When K2NiF4-type F4K2Zn is calculated with DFT-r2SCAN, the electronic part of the relative permittivity at the r²SCAN level is 2.10.
We ran DFT-r2SCAN on Al2Be2Te5 (Imm2, orthorhombic) and found that its electronic part of the relative permittivity at the r²SCAN level is 7.11.